First-principles data

Calculations on a 2D slab of Ga<sub>2</sub>SeS (Pm, No. 6) (layer count 2) with DFT (LDA) yield an E<sub>vac</sub> − E<sub>VBM</sub> of 5.7 eV.

With r2SCAN+D3(BJ), we obtain for Ga substituting for Ti in Ba3HfTi2O9 (P-3m1) (1 in 6) an energy of substitution of 6.2 eV.

Calculations on FeMn<sub>5</sub>Ni<sub>6</sub> (C2/m, No. 12) with DFT-PBEsol (remark: doubtful) yield a ΔH<sub>f</sub> of 0.0 eV per atom.

With DFT (r2SCAN), we obtain for a chlorine-on-nitrogen substitution in anti-ReO3 Cu<sub>3</sub>N (1/8 substitution) (remark: doubtful: two programs disagree under PBEsol) an energy of substitution of 0.3 eV.

Calculations on a neutral Sn-on-Te antisite (site 4 of 4) in Zr3SnTe8 (P63mc) (24-atom cell, from the pure elements) with hybrid DFT (HSE06) (remark: doubtful: it includes the strain energy of another functional's geometry) yield an E<sub>form</sub> of 1.1 eV.

Calculations on As substituting for S (site 1 of 2) in KIrS2 (R3m) (1 in 14) with rev-vdW-DF2 yield a computed maximum bandgap in the neighbourhood of the Fermi energy of 0.998 eV and a computed E<sub>LUMO</sub> − E<sub>HOMO</sub> of 0.000 eV.

Calculations on a nitrogen-on-sulfur substitution (site 1 of 5) in PtSn<sub>3</sub>S<sub>5</sub>Se<sub>3</sub> (Pm, No. 6) (1/10 substitution) with DFT (LDA) (remark: doubtful: it includes the strain energy of another functional's geometry) yield an energy of substitution of 2.6 eV.

Calculations on the (11-20) surface of CoTi<sub>3</sub>S<sub>6</sub> (R-3, No. 148) (5.7 Å slab) with PBEsol+DMFT yield a highest long-lived on-site d-electron moment in the paramagnetic (PM) phase of 1.126 Bohr magnetons, a largest instantaneous d-shell magnetic moment of 1.649 Bohr magnetons and a quasiparticle mass renormalization of 2.505.

Calculations on a platinum-on-titanium substitution in ilmenite TiNiO<sub>3</sub> (1/8 substitution) with DFT-PBEsol yield a net spin magnetic moment per cell of 16 Bohr magnetons and a largest atomic spin magnetic moment of 1.495 Bohr magnetons.

Calculations on MnPt4Zn3 (Pmmm) with hybrid DFT (HSE06) yield a longitudinal wave speed c<sub>L</sub> in a polycrystal of 4.325 km/s, a transverse sound velocity v<sub>t</sub> of the polycrystalline aggregate of 2.218 km/s and a Debye temperature from elastic wave velocities of 303.1 K.

With hybrid DFT (HSE06), we obtain for the (001) surface of SnInCu<sub>2</sub> (Pmmn, No. 59) (14.2 Å slab) (remark: doubtful: it includes the strain energy of another functional's geometry) an E<sub>surf</sub> of 0.8 J m⁻².

With DFT (r2SCAN), we obtain for a neutral platinum antisite on the aluminum site (site 2 of 2) in Al<sub>3</sub>Pt<sub>12</sub>Nb (P4/mmm, No. 123) (32-site supercell) an electronic DOS in a window of about ±0.4 eV centered on the Fermi energy of 0.579 states/eV per atom.